Computed values

Compound & Space group & Functional & Result \\
\hline
InNbO4 & P2/c & r2SCAN meta-GGA & shear modulus 68 GPa; Young's modulus 181 GPa \\
tetragonal TiZn2Al & P4/mmm & isotropic Eliashberg theory in r2SCAN & superconducting temperature by isotropic Eliashberg theory in r2SCAN, with any correction for spin-orbit coupling 0.0 K \\
orthorhombic SrCa2Mg & Cmcm & r2SCAN meta-GGA & density 1.92 g/cm³; energy above competing phases 47 meV/atom; cohesive energy 1.92 eV/atom; states at Fermi level 0.90 per eV per atom \\
trigonal InSiSe3 & P-31m & Boltzmann equation in r2SCAN+rVV10 & share of the lattice thermal conductivity that is tunnelling between modes at 300 K by the Boltzmann equation in r2SCAN 3.58 %; ratio of the lattice thermal conductivity in r2SCAN with dispersion forces at 300 K in the best direction to that in the worst 2.76; lattice thermal conductivity in its worst direction at 300 K by the Boltzmann equation in r2SCAN 1.54 W/(m K); mean width of the phonons, as a share of their frequency, in r2SCAN with dispersion forces at 300 K 1.8 %; mean lattice thermal conductivity at 300 K by the Boltzmann equation in r2SCAN 3.35 W/(m K) \\
hexagonal Zr2Co12P7 & P-6 & r2SCAN meta-GGA & shear modulus 119 GPa; Young's modulus 305 GPa \\
cubic Li2CuIn(221) slab & F-43m & r2SCAN meta-GGA & surface energy 0.83 J/m2 \\
monoclinic Be2Si2Bi3P & C2 & r2SCAN+rVV10 & magnetic moment 0.00 μB/atom \\
Mg2HgCdSe4 & I-42m & HSE06 hybrid DFT & magnetic moment 0.00 μB/atom \\